Computed values

## α-Ge, Al-vacancy complex (V_Ge–Al_Ge), expt. lattice, Q = -3
r²SCAN results
Bader charge of Ge (mean over 6 atoms 2.7 Å from the defect's centre): -0.24 e
Bader charge of Ge (mean over 5 atoms 4.2 Å from the defect's centre): -0.04 e
Bader charge of Ge (mean over 6 atoms 4.8 Å from the defect's centre): 0.00 e